r²SCAN+rVV10 predicts that Y8SnSb3Te4 (#166) has a shear modulus of 39.0 GPa, a Young's modulus of 97.4 GPa, a Poisson ratio of 0.25, a density of 6.02 g/cm³, a hydrostatic bulk modulus of 64.4 GPa and a universal anisotropy index of 1.3.
r²SCAN predicts that matteuccite (NaHSO4·H2O) has a shear modulus of 13.7 GPa, a Young's modulus of 35.5 GPa, a Poisson ratio of 0.29, a density of 2.15 g/cm³, a hydrostatic bulk modulus of 27.7 GPa and a universal anisotropy index of 0.90. In experiments on NaHSO4·H2O (Cc), the density is 2.1 g/cm³ (monoclinic).
r²SCAN+rVV10 predicts that PtAu2F8 (P-1) has a shear modulus of 19.3 GPa, a Young's modulus of 50.8 GPa, a Poisson ratio of 0.31, a density of 8.12 g/cm³, a hydrostatic bulk modulus of 42.3 GPa and a universal anisotropy index of 1.6.
r²SCAN predicts that CoCrN2 (I-42d) has a shear modulus of 58.6 GPa, a Young's modulus of 160 GPa, a Poisson ratio of 0.36, a density of 5.56 g/cm³, a hydrostatic bulk modulus of 193 GPa and a universal anisotropy index of 0.66.